Simulation summary

Calculations on NbTi<sub>3</sub>N<sub>4</sub> in Cmmm with r²SCAN yield a crystallographic density D<sub>x</sub> of 6.19 g/cm^3, a ΔE vs. competing phases of 54 meV per atom, a cohesive energy E<sub>c</sub> of 6.68 eV per atom and a density of states at the Fermi energy of 0.42 per eV per atom.